First-principles data

Task: estimate the r²SCAN+U result for Fr3UCl6 [P21/c].
Answer: cell volume per atom 42.3 Å^3/atom

Task: estimate the r2SCAN result for As$_{4}$GeS$_{3}$Y$_{8}$ [R$\bar{3}$m].
Answer: shortest Y–Ge distance 2.85 Å, shortest Y–As distance 2.86 Å and shortest Y–S distance 2.87 Å

Q: What does r2SCAN give for Cr$_{2}$EuKO$_{8}$ [C2/m]?
A: The mean Bader charge on potassium atoms is 0.91 e, the mean Bader charge on europium atoms is 2.21 e, the mean Bader charge on chromium atoms is 2.20 e and the mean Bader charge on oxygen atoms is -0.94 e.

Task: estimate the r2SCAN result for Au$_{2}$InSn$_{3}$ [Ibam].
Answer: energy width ΔE of the hyperbolic window 0.00 eV and mean imaginary part of the interband dielectric function from 800 to 2500 nm 62

Task: estimate the r2SCAN result for Sm2Ru5Ga9 [I4/mmm].
Answer: ε′(633 nm) 5.8 and ε″(633 nm) 19

Q: What does r²SCAN+rVV10 give for Rb2BiNpS4 [P2/m]?
A: The spacing between the uppermost valence band and the next one of like spin is 0.03 eV.

Q: What does r2SCAN give for Re$_{24}$Zr$_{5}$ [I$\bar{4}$3m]?
A: The Zr 4d PDOS per atom integrated over occupied states is 3.1, the barycentre of the filled part of the Zr 4d band referenced to the Fermi energy is -2.90 eV, the Re 5d PDOS per atom integrated over occupied states is 5.9 and the barycentre of the filled part of the Re 5d band referenced to the Fermi energy is -3.32 eV.

Task: estimate the r²SCAN+U result for francium rubidium molybdenum fluoride (Fr2RbMoF6) [Fm-3m].
Answer: m$_{e}$* 0.41 mₑ

Task: estimate the r²SCAN+U+rVV10 shifted to the HSE06 gap result for Cl$_{6}$Co$_{2}$Pb [C2/m].
Answer: RI at 589 nm (along b) 1.89, n (λ = 589 nm, E at 10° to c) 1.91 and 589 nm index of refraction with vibration direction approximately normal to (100) 1.93

Q: What does r2SCAN give for AlNi$_{2}$Sc$_{6}$ [Immm]?
A: The ε′(633 nm) is -3.2 and the ε″(633 nm) is 18.

Task: estimate the r2SCAN result for Ru$_{3}$Y$_{4}$Zn [P4/mmm].
Answer: interband imaginary permittivity ε″ at 3 eV 12 and interband imaginary permittivity ε″ at 5 eV 9.8

Q: What does r2SCAN give for Hf$_{3}$N$_{8}$TaZr$_{3}$ [R$\bar{3}$m]?
A: The N 2p PDOS per atom integrated over occupied states is 4.1 and the barycentre of the filled part of the N 2p band referenced to the Fermi energy is -5.12 eV.